First-principles data

crystal & symmetry & system & functional & volume [Å³/atom] \\
\hline
CdAuAlO4 & R3m & - & PBE & 13.0 \\
TiSi & Cmmm & at 2.5 GPa & r2SCAN & 14.2 \\